Within DFT (r2SCAN), LaAuAl4Ge2 [R-3m] is found to have a unscreened plasma energy of free electrons of 3.51 eV, a least unscreened plasma energy over polarisations of 1.93 eV, a lowest plasmon of 14.52 eV, a sunlight absorbed by an opaque piece of 51 %, a daylight through a 10 nm film of 20 % and a width of hyperbolic range of 0.06 eV.
Within DFT (r2SCAN), Y4Mg5 [I4/mmm] is found to have a magnetisation of 0.045 T and a spin polarisation at Fermi level of 34 %.
Within r2SCAN+rVV10 shifted to the HSE06 gap, NaLiBa2Cl6 [#14] is found to have a refractive index at long wavelengths of 1.73, an electronic permittivity of 2.99, a refractive index at 589 nm of 1.75, a birefringence at long wavelengths of 0.011, a birefringence at 589 nm of 0.012 and a Abbe number of 46.
Within r2SCAN+U, CaCo4O8 [C2/m] is found to have a mean Bader basin volume (Ca) of 13.2 Å³, a mean Bader basin volume (Co) of 6.9 Å³ and a mean Bader basin volume (O) of 13.3 Å³.